First-principles data

compound, space group, theory, plasma frequency [eV], rms Fermi velocity [×10⁵ m/s], resistivity times mean free path [×10⁻¹⁶ Ω m²], lowest plasma frequency [eV], highest plasma frequency [eV], resistivity times mean free path along best axis [×10⁻¹⁶ Ω m²]
La3MgIn2, P4/mmm, r²SCAN, 2.63, 3.45, 29.2, 2.48, 2.70, 28.4
Ca3RhBi2, Pnma, r2SCAN+rVV10, 1.49, 2.74, 63.9, 0.55, 2.44, 24.8